Simulation summary

Ca3Cu7Zn2 (space group C2/m, no. 12), point defect V_Cu× (7-fold site), 36-atom cell
functional: r2SCAN
mean outward displacement of first-shell atoms from the defect site: 0.052 Å
maximum host-atom displacement: 0.192 Å

PtV2Se6 (space group C2/m, no. 12), 2D slab, 1 layer
functional: PBEsol
total magnetic moment per atom: 0.22 μB/atom

Ra2IrNiO6 (space group Fm-3m, no. 225), point defect Au_Ni, 1 in 4
functional: HSE06
remark: doubtful: the moment doesn't fit the electron count, so bands are partly filled on this k-mesh
calculated ε(lowest unoccupied) − ε(highest occupied): 0.000 eV
net magnetic moment of the simulation cell (spin only): 12.25 μB
largest local magnetic moment (spin contribution): 1.774 μB

SrPd4In (space group F-43m, no. 216)
functional: PBEsol
bulk elastic modulus: 117 GPa

CaTl2I4 (space group C2/m, no. 12)
functional: PBEsol
formation energy: -1.19 eV atom⁻¹

BaIn4Ge2 (space group P42/mnm, no. 136), (001) surface plane, 4.5 Å film
functional: HSE06
ionisation energy: 3.73 eV

AgCuHgGeS4 (space group I-4, no. 82)
functional: r2SCAN
lattice parameter a: 5.635 Å
c: 10.79 Å

TiSn2S6 (space group P-31m, no. 162), 2D slab, 2 layers
functional: LDA
ionisation energy: 6.66 eV

MnPd6Bi (space group P4/mmm)
functional: r2SCAN
electronic DOS in a window of about ±0.4 eV centered on the Fermi energy: 0.609 states/eV per atom
DOS spin polarization near E_F: -3.52 %
largest local magnetic moment (spin contribution): 4.214 μB

Au (space group Fm-3m, no. 225), (0001) surface plane, 9.8 Å film
functional: PBEsol
E_surf: 0.99 J/m2
experiment: Au (Fm-3m): mean surface energy 1.4 J/m² (solid-vapor)

TaNbCN (space group P63mc, no. 186), point defect V_N×, 32-atom cell, from the pure elements
functional: PET-MAD-S 1.6 (machine-learned potential)
E_form: 2.68 eV

ordered Ba0.5Ca0.5AgAs (space group P-3m1, no. 164)
functional: vdW-DF2
calculated ε(lowest unoccupied) − ε(highest occupied): 0.000 eV

Y2AuZn (space group Fm-3m, no. 225)
functional: PET-MAD-S 1.6 (machine-learned potential)
formation energy: -0.67 eV atom⁻¹

δ-Pd2Al3 (space group P-3m1, no. 164), (10-10) surface plane, 7.3 Å film
functional: v2-sregTM
WF: 4.58 eV

Mn2AlSi, (100) film, about 8 Å thick (on the ordered crystal's own axes)
functional: LDA
total magnetic moment per atom: 1.09 μB/atom

VNi (space group P4/nmm, no. 129), point defect Co_Ni, 1 in 16
functional: AM05
electronic DOS in a window of about ±0.4 eV centered on the Fermi energy: 0.948 states/eV per atom

1T-NbS2 (space group P-3m1, no. 164)
functional: PBEsol+DMFT
largest paramagnetic-state d-shell local moment at long times: 0.155 μB
largest instantaneous d-shell magnetic moment: 1.675 μB
effective mass enhancement: 1.114

LaScGa2 (space group Fm-3m, no. 225), point defect V_Ga×, 32-atom cell
functional: PBEsol
electronic DOS in a window of about ±0.4 eV centered on the Fermi energy: 0.674 states/eV per atom

SnGeSe3 (space group P21/c), neutral Sn interstitial, 40-atom cell, from the pure elements
functional: rVV10
E_form: 0.73 eV

Li2LaYTe4 (space group P2/m, no. 10), point defect Li_Y×, 32-atom cell, from the pure elements
functional: PET-OMat-S (machine-learned potential)
E_form: 3.46 eV

ordered ZnSnP0.5Sb0.5Bi (space group P1, no. 1)
functional: HSE06
remark: doubtful: it includes the strain energy of another functional's geometry
formation energy: -0.05 eV atom⁻¹

MgCuAs (space group P63mc, no. 186), (10-10) surface plane, 7.1 Å film
functional: vdW-DF
remark: doubtful: it includes the strain energy of another functional's geometry
E_surf: 0.94 J/m2

HgTl2SnI4 (space group C2/m, no. 12), (010) surface plane, 11.6 Å film
functional: PBEsol
calculated E_g^dir: 1.482 eV

LaPdAgAl2 (space group Cmme, no. 67), point defect Ga_Al (5-fold site), 1 in 12
functional: PET-OMat-S (machine-learned potential)
substitution energy: 0.07 eV